First-principles data

## NaW3O9 in Pmmm
r²SCAN+rVV10 results
volume: 13.4 Å³/atom

## Ra2GaSi3H in P3m1, no. 156
r2SCAN meta-GGA results
volume: 24.4 Å³/atom

## PrCd3 in Fm-3m
r2SCAN meta-GGA results
volume: 24.2 Å³/atom

## RbNbMoO6 in Ima2
r2SCAN meta-GGA results
volume: 15.7 Å³/atom

## CsBiSe2 in P21/c
r²SCAN+rVV10 results
volume: 36.4 Å³/atom

## In3SbSe2 in P3m1
r²SCAN+rVV10 results
volume: 31.2 Å³/atom

## Li2PtP in P-6m2, no. 187
r2SCAN meta-GGA results
volume: 14.7 Å³/atom

## ThPaPt2 in P21/c, no. 14
DFT (PBEsol) results
volume: 22.7 Å³/atom